Within r2SCAN, a Mn₅Si₂(001) slab (P4₁2₁2, #92) (outermost layer MnSi, subsurface 2 Mn, MnSi and 2 Mn) is found to have a mean surface energy of 1.75 J/m² and a mean tensile surface stress averaged over directions of 0.3 N/m.

a FeBiO₄(101) slab (I4₁md, #109) (outermost layer a half-occupied layer of O, subsurface Fe and, on the other side, outermost layer a half-occupied layer of O, subsurface Bi, O and BiO₂) was studied in r2SCAN, where its mean surface energy equals 1.16 J/m² and its mean tensile surface stress averaged over directions equals 1.6 N/m.

Within r2SCAN, the (101) surface of Sr5Sn3 (I4/mcm) (ending in Sr over Sr and Sn and, on the other side, ending in Sr over Sn) is found to have a mean surface energy of 0.66 J/m² and a mean tensile surface stress averaged over directions of 0.4 N/m.

Within r2SCAN, a Cr₂AgS₄(111) slab (Fd3̄m, #227) (outermost layer Cr, subsurface Ag and, on the other side, outermost layer Ag, subsurface 3 S) is found to have a mean surface energy of 0.87 J/m² and a mean tensile surface stress averaged over directions of -0.3 N/m.

Within r2SCAN, a chalcopyrite GaInP₂(001) slab (outermost layer a half-occupied layer of InGa, subsurface 2 P) is found to have a mean surface energy of 1.12 J/m², an empty surface states below conduction bottom of 0.57 eV and a mean tensile surface stress averaged over directions of 0.3 N/m.

Within r2SCAN, a HfPtSr₂O₆(001) slab (P2₁/c, #14) (outermost layer Sr₂O₂, subsurface 2 O and, on the other side, outermost layer 2 O, subsurface PtHf) is found to have a mean surface energy of 1.45 J/m², a filled surface states above valence top of 0.81 eV, an empty surface states below conduction bottom of 1.05 eV and a mean tensile surface stress averaged over directions of 1.3 N/m.

an InMgHo(101̄0) slab (P6̄2m, #189) (outermost layer In, subsurface Ho and, on the other side, outermost layer Mg, subsurface InMgHo) was studied in r2SCAN, where its mean surface energy equals 1.22 J/m² and its mean tensile surface stress averaged over directions equals 0.7 N/m.

The (0001) surface of Ca2NiAl3 (P63/mmc) (ending in Ni over Ca and, on the other side, ending in Ca over 3 Al) was studied in r2SCAN, where its mean surface energy equals 1.24 J/m² and its mean tensile surface stress averaged over directions equals 1.0 N/m.

Within r2SCAN, a Ni₄YSi(001) slab (Cmmm, #65) (outermost layer Ni₂Si, subsurface YNi₂ and, on the other side, outermost layer YNi₂, subsurface Ni₂Si) is found to have a mean surface energy of 2.17 J/m² and a mean tensile surface stress averaged over directions of 1.9 N/m.

Within r2SCAN, an InVTiC(0001) slab (P3̄m1, #164) (outermost layer In, subsurface V and, on the other side, outermost layer Ti, subsurface C) is found to have a mean surface energy of 1.82 J/m² and a mean tensile surface stress averaged over directions of 1.7 N/m.

a GaCr₃(110) slab (Pm3̄n, #223) (outermost layer 2 Ga, subsurface 2 Cr and, on the other side, outermost layer 2 Cr, subsurface Cr) was studied in r2SCAN, where its mean surface energy equals 1.89 J/m² and its mean tensile surface stress averaged over directions equals 0.8 N/m.

Within r²SCAN+rVV10, a V₃NbO₁₀(102) slab (P4̄m2, #115) (outermost layer 2 O (out of NbO₃), subsurface V (out of VO), O, VO (out of VO₃) and 2 O and, on the other side, outermost layer 2 O (out of VO₃), subsurface V, O (out of VO), NbO (out of NbO₃) and 2 O) is found to have a mean surface energy of 0.34 J/m² and a mean tensile surface stress averaged over directions of 0.9 N/m.

an A15 V₃Sb(100) slab (outermost layer V₂Sb, subsurface V and, on the other side, outermost layer V, subsurface V₂Sb) was studied in r2SCAN, where its mean surface energy equals 2.30 J/m² and its mean tensile surface stress averaged over directions equals 1.7 N/m.

a Ni₂CsF₆(100) slab (Fd3̄m, #227) (outermost layer 2 F (out of CsF₄), subsurface F and, on the other side, outermost layer CsF₂ (out of CsF₄), subsurface F) was studied in r2SCAN, where its mean surface energy equals 0.75 J/m² and its mean tensile surface stress averaged over directions equals 0.3 N/m.

a pyrite-type SiP₂(111) slab (outermost layer P, subsurface 4 Si and, on the other side, outermost layer 3 P, subsurface 3 P) was studied in r2SCAN, where its mean surface energy equals 1.09 J/m² and its mean tensile surface stress averaged over directions equals 1.8 N/m.

a CoLaSi₃(101) slab (I4mm, #107) (outermost layer La, subsurface Si and, on the other side, outermost layer Si, subsurface Si and Co) was studied in r2SCAN, where its mean surface energy equals 1.48 J/m² and its mean tensile surface stress averaged over directions equals 1.9 N/m.